DFT results

* InGaAlSb3 (Imm2), -1% uniaxial strain along [001]: DFT (PBEsol) d_max from Ga to its first coordination shell 2.672 Å, average transverse strain 0.341 %
* LaWSb3 (Pbcm): r2SCAN meta-GGA calculated bandgap 0.00 eV